Computed values

Crystal, Symmetry, Case, Theory, Remark, Calculated smallest valence-to-conduction band gap at the same k-point [eV]
NaCuSe, P4/nmm, "(100) surface plane, film thickness 4.0 Å", PBE+D4, doubtful: the gap is so narrow that the bands may be crossed or inverted, 0.029